Calculated properties

## BeRbI3 (C2/m), neutral Rb-site vacancy, 30 atoms per supercell
r²SCAN results
average displacement of first-nearest-neighbor atoms away from the defect site: 0.048 Å
maximum host-atom displacement: 0.321 Å